Simulation summary

[DFT (r2SCAN)] Al2ScTa (Pmmm): interband ε_2 averaged over 800–2500 nm = 33
[DFT (r2SCAN)] BaPt6Sb4 (I-42m): Im ε_inter at ħω = 0.5 eV = 73, Im ε_inter at ħω = 0.75 eV = 38, Im ε_inter at ħω = 1 eV = 32, Im ε_inter at ħω = 1.25 eV = 24, Im ε_inter at ħω = 1.5 eV = 21, Im ε_inter at ħω = 2 eV = 18